Computed values

SrPb3Cu2O6 in No. 5; DFT-HSE06 (remark: doubtful); largest atomic spin magnetic moment: 0.597 Bohr magnetons
Ag3MnP2O8 in No. 2, neutral oxygen self-interstitial (O_{i}), simulation box of 42 atoms; r²SCAN+rVV10; largest atomic spin magnetic moment: 3.458 Bohr magnetons
hexagonal Y2O3 in No. 164, phosphorus atom occupying an oxygen lattice site (P_{O}) (6-fold site), substituted fraction x = 1/18; DFT-r2SCAN (remark: doubtful: differences from other cells or methods may come from unequal k-meshes, smearings or other settings); largest atomic spin magnetic moment: 0.580 Bohr magnetons
(010) Ca2MnO4 surface in No. 55, slab thickness = 13.9 Å; TASK; largest atomic spin magnetic moment: 3.197 Bohr magnetons
HoAsO4 in No. 141; DFT-HSE06; largest atomic spin magnetic moment: 3.938 Bohr magnetons
SrCu2O3 in No. 65, titanium atom occupying a strontium lattice site (Ti_{Sr}), substituted fraction x = 1/6; DFT-HSE06; largest atomic spin magnetic moment: 0.713 Bohr magnetons
(101) Tl2MnCl2Br4 surface in No. 139, slab thickness = 5.7 Å; DFT-r2SCAN; largest atomic spin magnetic moment: 3.097 Bohr magnetons
CaMnF6 in No. 12; TM; largest atomic spin magnetic moment: 2.667 Bohr magnetons
(001) orthorhombic perovskite CaCrO3 surface, slab thickness = 5.2 Å; r²SCAN+rVV10 (remark: not the ground state); largest atomic spin magnetic moment: 1.629 Bohr magnetons
VOF in No. 62; DFT-PBEsol; largest atomic spin magnetic moment: 1.658 Bohr magnetons
Rb4CuSi2O7 in No. 2; PBEsol+SOC; largest atomic spin magnetic moment: 0.522 Bohr magnetons; maximum magnitude of the site-projected orbital moment: 0.041 Bohr magnetons
HfGaF5 in No. 15, tantalum atom occupying a hafnium lattice site (Ta_{Hf}), substituted fraction x = 1/4; DFT-HSE06 (remark: doubtful: differences from other cells or methods may come from unequal k-meshes, smearings or other settings); largest atomic spin magnetic moment: 0.464 Bohr magnetons
HfVO4 in Pmmm, (001) surface, 10.0 Å film; DFT-HSE06; largest atomic spin magnetic moment: 0.890 Bohr magnetons
tetragonal ADA (H6AsNO4), tin atom occupying an arsenic lattice site (Sn_{As}), substituted fraction x = 1/4; r²SCAN+D3(BJ) (remark: doubtful: the cell's symmetry or starting geometry may have kept it from a lower structure); largest atomic spin magnetic moment: 0.184 Bohr magnetons
(010) Li2UTe3 surface in No. 12, slab thickness = 6.4 Å; r²SCAN+SOC (remark: doubtful: the cells may be in different spin or electronic states, so their differences needn't come from the stated change); largest atomic spin magnetic moment: 2.287 Bohr magnetons; maximum magnitude of the site-projected orbital moment: 1.034 Bohr magnetons
(110) B2 ScCo surface, slab thickness = 6.5 Å; DFT (LDA); largest atomic spin magnetic moment: 0.000 Bohr magnetons